Computed values

Compound; Symmetry; Case; Functional; Remark; Energy of formation [eV]
orthorhombic MoS₂Se₂Ta; Pmc2₁; neutral vacant S site (next to 1 Mo and 2 Ta), vs. pure elements, 24 atoms/cell; rVV10; -; 3.2
cubic Fe₄MnO₈Zn; F4̄3m; neutral vacant O site (next to 3 Fe and 1 Mn), vs. pure elements, 28 atoms/cell; HSE06; doubtful: it includes the strain energy of another functional's geometry; 4.0
rhombohedral CaNiSrZn; R3m; neutral Zn-on-Ni antisite defect, vs. pure elements, 28 atoms/cell; vdW-DF2; doubtful: it includes the strain energy of another functional's geometry; 0.5
Ti2InS; R3m; neutral O interstitial, 28-atom cell, from the pure elements; PBEsol; -; -3.0